Calculated properties

[r2SCAN meta-GGA] rhombohedral Ba4N2HI (space group R-3m, no. 166), +1.5% uniaxial strain along [0001]: unit cell dimension a = 4.103 Å, lattice constant c = 46.33 Å, density = 5.202 g/cm3, average nearest-neighbour interatomic distance = 2.937 Å, minimum distance from I to its nearest neighbors = 3.661 Å, longest center-to-vertex distance in the I coordination polyhedron = 3.661 Å
[DFT (PBEsol)] tetragonal ordered BeS0.5Se0.5 (space group I-42d, no. 122): atomic volume = 15 Å^3/atom
[BLYP] tetragonal ordered Co2NiAl1.5In1.5 (space group I4/mmm, no. 139): net magnetic moment μ = 0.1 μB per atom
[r2SCAN meta-GGA] tetragonal Au4BC (space group P4/mmm, no. 123): heat of formation = 1.2 eV atom⁻¹
[HSE06 hybrid DFT] HgZnSe2 (space group P-4m2): calculated direct gap Eg,dir = 0.890 eV
[HSE06 hybrid DFT] cubic ScGaF6 (space group Fm-3m, no. 225), on the lattice of ScAlF6: calculated band gap = 9.7 eV
[HISS] rhombohedral PdAu2Zn2 (space group R-3m, no. 166), -1.5% biaxial strain in the (0001) plane: lowest zone-center optical phonon frequency (negative if imaginary) = 103.2 1/cm
[EAM (force field)] L12 Pt3Ag (space group Pm-3m), +1.6% biaxial strain in the (001) plane: lowest zone-center optical phonon frequency (negative if imaginary) = 90.43 1/cm
[DFT (PBEsol)] trigonal SrPtTeO6 (space group P312, no. 149), -4.5% biaxial strain in the (0001) plane: atomic volume = 14 Å^3/atom
[GAM] hexagonal Ag6InSn (space group P-6m2, no. 187): heat of formation = -0.1 eV atom⁻¹
[r2SCAN meta-GGA] Ga4AlN4As (space group I-4m2), at 5 GPa: lowest zone-center optical phonon frequency (negative if imaginary) = 76.17 1/cm
[MACE-MPA-0 (machine-learned potential)] cubic CoSn2 (space group Fm-3m, no. 225): lowest zone-center optical phonon frequency (negative if imaginary) = 147.8 1/cm
[DFT (PBEsol)] Hf2TaIrO8 (space group Cmm2): hole effective mass (harmonic mean over directions) = 1.605 m_0, shear modulus (VRH average) = 81.62 GPa, Young's modulus (Voigt–Reuss–Hill average) = 220.6 GPa, Poisson's ratio from the Hill-averaged bulk and shear moduli = 0.351, longitudinal wave velocity of the polycrystalline aggregate = 5.958 km/s
[DFT (PBEsol)] orthorhombic ordered Mg0.5Zn0.5S (space group Pmn21, no. 31): heat of formation = -1.1 eV atom⁻¹
[PET-OMAD-S (machine-learned potential)] cubic NaLaRuH6 (space group F-43m, no. 216): atomic volume = 11 Å^3/atom
[DFT-LDA] tetragonal PdAu3 (space group I4/mmm, no. 139) (remark: doubtful: it includes the strain energy of another functional's geometry): energy relative to the Pmm2 phase = -37.27 meV per atom